DFT results

crystal	symmetry	theory	formation energy per atom [eV per atom]
CaPb(CO3)2	R-3	r²SCAN+rVV10	-2.0